Simulation summary

Q: What does one-shot HSE06 on r2SCAN+rVV10 orbitals and geometries give for a free-standing (101) film of 6 cation layers cut from tetragonal (P42/nmc) ZrO2 (indexed on a 3.6 × 3.6 × 5.2 Å cell, with 2 H2O taken up on each face, doped with 2 N for O and 1 O vacancy per 45 Å² cell, dopants in the outermost cation layer) (remark: the same calculation in r2SCAN+rVV10 missed its lab check)?
A: The energy of segregation from the center of the slab (negative if exothermic) is -1.590 eV per N.